monoclinic cobalt monogermanide, J ⟂ [01-1] within the (011) surface plane, single crystal, Fuchs-Sondheimer-type diffuse surfaces with p = 0 | r2SCAN + a Boltzmann size-effect model (remark: not checked against measurements; its bulk resistivity comes from a calculation that missed its lab check) | electrical resistivity as a 5 nm thin film at 295 K 105 uOhm cm | electrical resistivity as a 10 nm thin film at 295 K 77.2 uOhm cm | electrical resistivity as a 20 nm thin film at 295 K 62.6 uOhm cm